Computed values

formula & space group & system & method & real part of the complex refractive index at 589 nm from HSE06 bands & HSE06 birefringence at 589 nm \\
\hline
ScGaO3 & P63cm & wavelength: 589 & HSE06 & 1.94 & 0.018 \\